We ran revTPSS on rhombohedral FeNb2V3 in R-3m, No. 166 and found that its electronic density of states near the Fermi level (within about 0.2 eV) is 0.924 states/eV per atom.